Computed values

CaYAuTe$_{3}$ in Pnma / r2SCAN+rVV10 / EFG V$_{zz}$ (Au): 6.68 ×10²¹ V/m² / η$_{Q}$(Au): 0.54 / Au quadrupolar coupling magnitude: 88.4 MHz / highest zero-field quadrupole resonance frequency of the Au nuclei: 46.3 MHz
AuTeCl$_{8}$ in P$\bar{1}$ / r2SCAN+rVV10 / EFG V$_{zz}$ (Au): -3.39 ×10²¹ V/m² / η$_{Q}$(Au): 0.56 / Au quadrupolar coupling magnitude: 44.8 MHz / highest zero-field quadrupole resonance frequency of the Au nuclei: 23.6 MHz
SrIrGa in C2/m / DFT-r2SCAN / EFG V$_{zz}$ (Ir): -2.61 ×10²¹ V/m² / η$_{Q}$(Ir): 0.31
LaIrAuAl5 in Imm2 / DFT-r2SCAN / EFG V$_{zz}$ (Au): -3.92 ×10²¹ V/m² / η$_{Q}$(Au): 0.27
SrPtIn$_{4}$ in Pmma / DFT-r2SCAN / EFG V$_{zz}$ (Pt): -4.97 ×10²¹ V/m² / η$_{Q}$(Pt): 0.91
K3Hg2SbO6 in C2/m / DFT-r2SCAN / EFG V$_{zz}$ (Hg): -52.7 ×10²¹ V/m² / η$_{Q}$(Hg): 0.19 / Hg quadrupolar coupling magnitude: 493 MHz / highest zero-field quadrupole resonance frequency of the Hg nuclei: 248 MHz
La$_{2}$PtCu$_{5}$ in Cmcm / DFT-r2SCAN / EFG V$_{zz}$ (Pt): 28.3 ×10²¹ V/m² / η$_{Q}$(Pt): 0.34
Ca3PtSi3 in C2/m / DFT-r2SCAN / EFG V$_{zz}$ (Pt): 23.7 ×10²¹ V/m² / η$_{Q}$(Pt): 0.22
Hf2Pt3Au in P4mm / DFT-r2SCAN / EFG V$_{zz}$ (Au): -18.6 ×10²¹ V/m² / η$_{Q}$(Au): 0.00 / Au quadrupolar coupling magnitude: 246 MHz / highest zero-field quadrupole resonance frequency of the Au nuclei: 123 MHz
Sc$_{5}$Pt$_{4}$Si$_{6}$ in Immm / DFT-r2SCAN / EFG V$_{zz}$ (Pt): 18.4 ×10²¹ V/m² / η$_{Q}$(Pt): 0.62
AuZn$_{2}$ in I4/mmm / DFT-r2SCAN / EFG V$_{zz}$ (Au): -21.0 ×10²¹ V/m² / η$_{Q}$(Au): 0.00 / Au quadrupolar coupling magnitude: 278 MHz / highest zero-field quadrupole resonance frequency of the Au nuclei: 139 MHz
TiNb6Au in Amm2 / DFT-r2SCAN / EFG V$_{zz}$ (Au): 25.8 ×10²¹ V/m² / η$_{Q}$(Au): 0.05